First-principles data

compound, space group, system, theory, remark, result
Te8 Ti1 W1 Zr2, No. 2, -, optB88-vdW, -, density of states within about 0.4 eV of the Fermi energy 0.566 states/eV per atom
Al1 Cu1 Ga4, No. 140, "neutral native Cu interstitial (Cu_i), 24-atom cell", BEEF-vdW, -, density of states within about 0.4 eV of the Fermi energy 0.322 states/eV per atom
Al4 Co2 Sc3, No. 174, "neutral Al antisite on the Sc site (Al_Sc), 27-atom cell", PBEsol, -, density of states within about 0.4 eV of the Fermi energy 0.580 states/eV per atom; spin polarisation near the Fermi level -7.09 %; total magnetization of the cell 1.355 μB; maximum spin magnetic moment on a single atom 0.485 μB
C1 S1 V2, No. 166, "I at the S position (I_S), 1 in 7", WC+SOC, -, density of states within about 0.4 eV of the Fermi energy 0.700 states/eV per atom
Zr2NbCN2, P-3m1, -, LDA, -, density of states within about 0.4 eV of the Fermi energy 0.328 states/eV per atom
Al4HfZr2C6, R-3m, -, PBEsol, -, density of states within about 0.4 eV of the Fermi energy 0.164 states/eV per atom; Hill shear modulus 137.0 GPa; VRH-averaged elastic modulus E 334.8 GPa; c11 394.7 GPa; c12 130.7 GPa; c13 91.50 GPa
Ir3 Mn4 Pt1 Sn4, No. 215, -, PBEsol, not the ground state, density of states within about 0.4 eV of the Fermi energy 0.812 states/eV per atom; spin polarisation near the Fermi level -26.98 %; Hill shear modulus 31.13 GPa; VRH-averaged elastic modulus E 86.49 GPa; ω_max(Γ) of the simulation cell 203.4 cm⁻¹; maximum spin magnetic moment on a single atom 3.492 μB
Pd2 Sc1 Zn3, No. 191, "Au at the Zn position (Au_Zn), 1 in 18", BEEF-vdW, -, density of states within about 0.4 eV of the Fermi energy 0.550 states/eV per atom
C2 Ge2 Sc3 Zr1, No. 156, "Hf at the Sc position (Hf_Sc) (site 1 of 3), 1 in 12", PBEsol, -, density of states within about 0.4 eV of the Fermi energy 0.284 states/eV per atom
As2 Ta9 Te16, No. 1, close pair, r²SCAN+D3(BJ), -, density of states within about 0.4 eV of the Fermi energy 0.390 states/eV per atom
W2TiVO8, Imm2, -, N12, -, density of states within about 0.4 eV of the Fermi energy 0.526 states/eV per atom
Fe7 Ni6 Pt1, No. 123, -, optPBE-vdW, -, density of states within about 0.4 eV of the Fermi energy 0.822 states/eV per atom; spin polarisation near the Fermi level -35.86 %; maximum spin magnetic moment on a single atom 2.576 μB
Ag1 Au1 Pd1 Sc1, No. 119, -, r²SCAN+SOC, -, density of states within about 0.4 eV of the Fermi energy 0.390 states/eV per atom
Cl6 Cs1 Tc1, No. 166, -, optPBE-vdW, "doubtful: the average over energy may be far from the value at the Fermi level itself, and can even change the other way", density of states within about 0.4 eV of the Fermi energy 0.909 states/eV per atom
Au1 Pd3 Te8, No. 12, -, HISS, -, density of states within about 0.4 eV of the Fermi energy 0.375 states/eV per atom
TiCoNi2Al4, P4/mmm, "neutral Co-on-Al antisite, 32-atom cell", PBEsol, -, density of states within about 0.4 eV of the Fermi energy 0.609 states/eV per atom
Hf1 Pd3 Se1 Te7, No. 156, -, PBEsol, -, density of states within about 0.4 eV of the Fermi energy 0.437 states/eV per atom
Cr2 Si3 Ti3, No. 193, -, r²SCAN+SOC, -, density of states within about 0.4 eV of the Fermi energy 0.698 states/eV per atom
Hf2TiSi2, C2/m, -, rev-vdW-DF2, -, density of states within about 0.4 eV of the Fermi energy 0.667 states/eV per atom
TiAl3Co2Cu4, Amm2, -, r2SCAN, -, density of states within about 0.4 eV of the Fermi energy 0.310 states/eV per atom; spin polarisation near the Fermi level 15.83 %; maximum spin magnetic moment on a single atom 0.956 μB; ΔH_mix relative to Ti2CoCu2 (I4/mmm) and Al2CoCu2 (I4/mmm) -53.52 meV/atom
FeIrO4, I41md, "Mn substituting for Fe, 1 in 4", vdW-DF-cx, -, density of states within about 0.4 eV of the Fermi energy 0.552 states/eV per atom; spin polarisation near the Fermi level 8.12 %; total magnetization of the cell 1.192 μB; maximum spin magnetic moment on a single atom 2.429 μB
MgZr9In2, P4/mmm, "neutral N interstitial, 24-atom cell", HSE12s, -, density of states within about 0.4 eV of the Fermi energy 0.738 states/eV per atom
Cu1 Hf4 Zn3, No. 123, "neutral Hf vacancy (V_Hf) (14-fold site), 32-atom cell", HSE06, -, density of states within about 0.4 eV of the Fermi energy 0.529 states/eV per atom
Mn3 Nb2 Ta1, No. 123, "neutral H interstitial (H_i), 24-atom cell", PBEsol, -, density of states within about 0.4 eV of the Fermi energy 0.523 states/eV per atom